[optB88-vdW] tetragonal Au4Si [I-42m]: average DOS within approximately ±0.2 eV of the Fermi level = 0.116 states/eV per atom